Calculated properties

Y<sub>5</sub>Pd<sub>4</sub>Ga(110) surface (space group P4/mmm), 4.9 Å film
functional: DFT (r2SCAN)
density of states within about 0.2 eV of the Fermi level: 0.720 states/eV per atom

HfZr<sub>2</sub>Rh<sub>2</sub>NiAl<sub>3</sub>(010) surface (space group Amm2), 12.1 Å film
functional: vdW-DF3-opt1
density of states within about 0.2 eV of the Fermi level: 0.770 states/eV per atom

MgSc2Co (space group P4/mmm), (110) surface, 4.4 Å film
functional: WC
density of states within about 0.2 eV of the Fermi level: 1.084 states/eV per atom
largest spin moment on one atom: 0.000 μB

La<sub>5</sub>ScZn<sub>4</sub>, (110) slab, about 8 Å thick
functional: optPBE-vdW
density of states within about 0.2 eV of the Fermi level: 1.179 states/eV per atom

Ti<sub>2</sub>Nb<sub>2</sub>CN<sub>3</sub>(110) surface (space group P4mm), 6.5 Å film
functional: DFT (r2SCAN)
density of states within about 0.2 eV of the Fermi level: 0.417 states/eV per atom

Sc<sub>5</sub>Ru<sub>4</sub>Rh (space group P4/mmm)
functional: optB88-vdW
density of states within about 0.2 eV of the Fermi level: 0.725 states/eV per atom

Zr<sub>4</sub>Al(110) surface (space group I4/m), 9.9 Å film
functional: DFT-LDA
density of states within about 0.2 eV of the Fermi level: 1.335 states/eV per atom

CaPdNiP<sub>2</sub> (space group I-4m2)
functional: DFT (r2SCAN)
density of states within about 0.2 eV of the Fermi level: 0.413 states/eV per atom

Ca<sub>3</sub>Pd<sub>2</sub>Au (space group P4/mmm)
functional: hybrid DFT (HSE06)
remark: doubtful
density of states within about 0.2 eV of the Fermi level: 0.338 states/eV per atom

ZrNbTe4 (space group C2/m)
functional: HSEsol
density of states within about 0.2 eV of the Fermi level: 0.439 states/eV per atom

Y<sub>3</sub>IrAg<sub>2</sub>(10-10) surface (space group P-3m1), 17.1 Å film
functional: DFT (r2SCAN)
density of states within about 0.2 eV of the Fermi level: 0.704 states/eV per atom

Ir<sub>2</sub>Cu<sub>3</sub>Al<sub>3</sub> (space group P3m1)
functional: HISS
density of states within about 0.2 eV of the Fermi level: 0.234 states/eV per atom

Ag<sub>5</sub>Sn(100) surface (space group Cmmm), 6.3 Å film
functional: EV93
density of states within about 0.2 eV of the Fermi level: 0.401 states/eV per atom

LaPdGaAl(11-20) surface (space group R3m), 4.2 Å film
functional: DFT-LDA
density of states within about 0.2 eV of the Fermi level: 1.219 states/eV per atom

Ta<sub>2</sub>Rh<sub>2</sub>In, (001) slab, about 8 Å thick (on the ordered crystal's own axes), with V for the outermost Ta
functional: DFT (r2SCAN)
density of states within about 0.2 eV of the Fermi level: 1.088 states/eV per atom
spin polarisation near the Fermi level: 81.82 %
largest spin moment on one atom: 2.149 μB

Mn<sub>3</sub>Ga<sub>4</sub>(0001) surface (space group R-3m), 13.0 Å film
functional: hybrid DFT (HSE06)
density of states within about 0.2 eV of the Fermi level: 0.322 states/eV per atom
spin polarisation near the Fermi level: 4.57 %
largest spin moment on one atom: 3.919 μB